## Al3V2As3 (space group R32)
DFT-PBEsol results
volume: 15 Å³/atom